Computed values

reaction Ru(PhEt)* + O* → Ru* + cyclo[C(CH2CH3)CH(O)CHCHCHCH]* on Ru(10-11), PhEt: ethylbenzene
functional: harmonic transition-state theory on r2SCAN+rVV10//rev-vdW-DF2
remark: the same calculation in rev-vdW-DF2 missed its lab check on barriers; the saddle is only one stage's, and another may be higher; DFT didn't follow the whole path
log10 of the forward rate constant in s⁻¹ (200 °C, per site at unit coverages): -13.0
log10 of the forward rate constant in s⁻¹ (300 °C, per site at unit coverages): -8.6
log10 of the forward rate constant in s⁻¹ (400 °C, per site at unit coverages): -5.5
log10 of the backward rate constant in s⁻¹ (300 °C, per site at unit coverages): -0.9

the reaction Ir(CH2CHCH2)3* → Ir(CH2CHCH2)2(CH2CCH2)* + H* on Ir(211) precovered with 5.5 H per nm², 1.82 nm² cell
functional: harmonic transition-state theory on r2SCAN+rVV10//rev-vdW-DF2
remark: the same calculation in rev-vdW-DF2 missed its lab check on clean surfaces' barriers; may be too fast, as any rise to the separated fragments isn't counted
log10 of the forward rate constant in s⁻¹ (200 °C): 3.8
log10 of the forward rate constant in s⁻¹ (300 °C): 5.3
log10 of the forward rate constant in s⁻¹ (400 °C): 6.4